PW91 predicts that C11b MoGe2 has a lowest optical phonon at the zone centre (negative if imaginary) of 180.2 cm⁻¹. GGA-PBEsol predicts that monoclinic KRbBi2F8 in No. 10 has a lowest optical phonon at the zone centre (negative if imaginary) of 36.57 cm⁻¹ and a mean electronic relative permittivity of 2.722. GFN1-xTB (tight binding) gives monoclinic Ti4CN3 in No. 12 a lowest optical phonon at the zone centre (negative if imaginary) of 144.7 cm⁻¹. LDA predicts that tetragonal TaNbCo6 in No. 123 has a lowest optical phonon at the zone centre (negative if imaginary) of 139.8 cm⁻¹. PET-MAD-S 1.6 (machine-learned potential) predicts that trigonal CdHgZnTe3 in No. 156 (-3.6% biaxial strain in the (0001) plane) has a lowest optical phonon at the zone centre (negative if imaginary) of 22.50 cm⁻¹. MACE-MPA-0 (machine-learned potential) predicts that orthorhombic AgCuSn2 in No. 58 has a lowest optical phonon at the zone centre (negative if imaginary) of 10.25 cm⁻¹. PET-OMat-S (machine-learned potential) predicts that tetragonal MnFeNi6 in No. 123 has a lowest optical phonon at the zone centre (negative if imaginary) of 156.4 cm⁻¹. PET-MAD-S 1.6 (machine-learned potential) gives Ge2SeTe in P4/mmm a lowest optical phonon at the zone centre (negative if imaginary) of -129.0 cm⁻¹. LDA gives TiSiC2 in P3m1 (-1% biaxial strain in the (0001) plane) a lowest optical phonon at the zone centre (negative if imaginary) of 51.64 cm⁻¹. EAM (force field) gives orthorhombic Fe3Co4Pt5 in No. 47 a lowest optical phonon at the zone centre (negative if imaginary) of 64.93 cm⁻¹. GGA-PBE predicts that tetragonal AgNaHI in No. 99 has a lowest optical phonon at the zone centre (negative if imaginary) of -577.8 cm⁻¹. PET-OMAD-S (machine-learned potential) gives tetragonal Al2AsSb in No. 123 a lowest optical phonon at the zone centre (negative if imaginary) of -72.21 cm⁻¹. PET-OMat-S (machine-learned potential) predicts that orthorhombic PdNiGe2 in No. 31 has a lowest optical phonon at the zone centre (negative if imaginary) of 83.01 cm⁻¹. PET-OMat-S (machine-learned potential) gives orthorhombic MnCoF4 in No. 65 a lowest optical phonon at the zone centre (negative if imaginary) of 18.30 cm⁻¹. MACE-MPA-0 (machine-learned potential) predicts that tetragonal PbCaZr2O6 in No. 123 has a lowest optical phonon at the zone centre (negative if imaginary) of -193.9 cm⁻¹. GGA-PBE gives B2 RuAl in No. 221 (+2.4% uniaxial strain along [110], other dimensions held) a lowest optical phonon at the zone centre (negative if imaginary) of 277.8 cm⁻¹. GGA-PBEsol gives Ti2ZnSn in Pmmm (at 1.5 GPa) a lowest optical phonon at the zone centre (negative if imaginary) of 117.6 cm⁻¹. PET-OMAD-S (machine-learned potential) gives YSc2AlN4 in R3m a lowest optical phonon at the zone centre (negative if imaginary) of 118.4 cm⁻¹. PET-OMAD-S (machine-learned potential) gives TaGa3 in I4/mmm (+2% biaxial strain in the (001) plane) a lowest optical phonon at the zone centre (negative if imaginary) of 74.46 cm⁻¹. PET-OMAD-S (machine-learned potential) gives hexagonal NbP in No. 187 (+1.5% biaxial strain in the (0001) plane) a lowest optical phonon at the zone centre (negative if imaginary) of 351.7 cm⁻¹. MACE-MPA-0 (machine-learned potential) predicts that orthorhombic Fe3CoNi8 in No. 47 has a lowest optical phonon at the zone centre (negative if imaginary) of 110.7 cm⁻¹. GFN1-xTB (tight binding) gives monoclinic SnSi5Ge6 in No. 5 (-2% biaxial strain in the (010) plane) a lowest optical phonon at the zone centre (negative if imaginary) of 50.39 cm⁻¹. GGA-PBEsol predicts that B2 PdAl in Pm-3m (+1% biaxial strain in the (110) plane, other dimensions held) has a lowest optical phonon at the zone centre (negative if imaginary) of 222.6 cm⁻¹. vdW-DF-C09 gives Ruddlesden-Popper Ba2PbO4 (at 20 GPa) a lowest optical phonon at the zone centre (negative if imaginary) of 99.43 cm⁻¹.